Calculated properties

[r²SCAN] Mo₅Ag in C2/m, No. 12, neutral antisite silver on the molybdenum sublattice (site 3 of 3), 36-atom cell, Ag-rich growth conditions: formation energy = 1.3 eV
[GGA-PBEsol] W₅Mo₃ in R32, No. 155 (remark: without LO-TO splitting): ω_max(Γ) = 280 cm^-1
[rMS-RPBEl] Ta₂Se in P4/nmm, No. 129 (remark: doubtful: it includes the strain energy of another functional's geometry): formation enthalpy = -0.4 eV per atom
[r²SCAN+SOC] ZrNiGe₂ in P4/nmm, No. 129, titanium substituting for zirconium, 1/8 substitution: density of states within about 0.4 eV of the Fermi energy = 0.632 states/eV per atom
[AM05] TiPtNiZn in I4̄m2, No. 119, neutral platinum vacancy, periodic cell with 32 atoms (remark: doubtful: the average over energy may be far from the value at the Fermi level itself, and can even change the other way): density of states within about 0.4 eV of the Fermi energy = 0.607 states/eV per atom
[r²SCAN] ZnHg3V4O14 in C2: volume per atom = 14 Å3/atom
[r²SCAN] ScPdP in P31m: density of states within about 0.4 eV of the Fermi energy = 0.203 states/eV per atom
[TM] Tl2CuAsO4 in P21, neutral Tl vacancy (4-fold site), 32-atom cell: net spin magnetisation per cell = 1 μB, max. atomic spin moment ms = 0.210 μB
[PBEsol+D3(BJ)] Cu4AlGa3Se2Te6 in P1 (remark: doubtful: it includes the strain energy of another functional's geometry): formation enthalpy = -0.2 eV per atom
[r²SCAN+rVV10] NbMo₃S₈, neutral molybdenum vacancy (site 3 of 3) in a sheet, periodic cell with 36 atoms: density of states within about 0.4 eV of the Fermi energy = 0.372 states/eV per atom
[GGA-PBEsol] MgCd₂SSe₂ in Cmc2₁, No. 36, (100) face, film thickness 6.3 Å: surface energy = 0.4 J m-2
[HSE] Ga₃PAs₂ in Pm, No. 6: calculated band gap = 1.8 eV